First-principles data

Hf2ZrSn2Se10 in P-3m1, V_Se× (site 4 of 5), 45-atom cell | r2SCAN+rVV10 (remark: doubtful: the moment doesn't fit the electron count, so bands are partly filled on this k-mesh) | net μ_spin per cell: 1.857 Bohr magnetons | maximum atom-resolved spin moment: 0.343 Bohr magnetons